Formula	Symmetry	Functional	Atomic volume [Å³ per atom]
orthorhombic Sc$_{3}$VN$_{4}$	Cmmm	PBEsol	10.3